At the optB88-vdW on rev-vdW-DF2 geometries level, an ordered monolayer of the alkyne C10H18 (R-C≡CH → RCC* + ½ H2, R = octyl) on bare Pt(111) substrate (remark: not checked against measurements; a small difference, which magnifies errors) shows an incremental reaction energy per added molecule (3.75 → 4.28 nm⁻², negative if exothermic) of -1.2 eV and an incremental reaction energy per added molecule (4.28 → 5.00 nm⁻², negative if exothermic) of -2.4 eV.

According to BEEF-vdW on rev-vdW-DF2 geometries, an ordered monolayer of the phosphonic acid C10H6F17O3P (R-PO(OH)2 → RPO3H* + H*, R = 1H,1H,2H,2H-perfluorodecyl, H* on a surface anion) on clean MgO(100) surface (remark: not checked against measurements; a small difference, which magnifies errors) has an incremental reaction energy per added molecule (2.84 → 3.25 nm⁻², negative if exothermic) of -4.0 eV.